When the phosphorus-gallium pair (P_{N}–Ga_{i}) in hexagonal GaN (spin magnetic moments of 0 and 1 μB in charge states +3 and +2, respectively, metastable in charge state +3) is calculated with HSE06 (remark: one charge is never the lowest (negative U); from an extrapolated curve; such barriers missed their lab check, and real ones can be far lower), the electron capture barrier E_b (classical, CCD, initial charge state q = +3) is 0.30 eV.
When a sulfur substitutional on oxygen (S_{O}) in ordered Hf0.5Zr0.5O2 (Pc, monoclinic) (O position, neighbour shell 2 Hf + 2 Zr averaging 2.19 Å, spin moment 1 μB at q = +5, 0 μB at q = +4, metastable at q = +4) is calculated with DD-r2SCAN (remark: it has rearranged away from the named sites; one charge is never the lowest (negative U); an unsure charge correction; one vibration describes it poorly; a lower structure may be missing; the host also self-traps holes; such barriers missed their lab check, and real ones can be far lower), the classical barrier to hole trapping by the defect in charge state +4, from configuration-coordinate curves is 0.02 eV and the Marcus activation energy for hole capture by the defect in charge state +4 is 0.05 eV.